Simulation summary

- Mo (molybdenum) (Im-3m), Ti_Mo–F_Mo pair (with F off-center), 108-site cell, d_pair = 2.06 Å, site-to-site distance 3.15 Å, 4 host neighbors in common, CN(F–Mo) = 4: DFT-r2SCAN d_min(F-Mo) 2.33 Å, displacement of F from the ideal lattice site 1.19 Å